{"compound": "monoclinic aluminum orthoniobate", "space_group": "C2/m", "system": "uniaxial ε_[100] = +2.4%, ε⊥ = 0", "method": "DFT (PBEsol)", "mean distance to the nearest neighbour [Å]": 1.873, "shortest distance from Nb to its first shell of neighbours [Å]": 1.799, "longest distance from Nb to its first shell of neighbours [Å]": 2.296}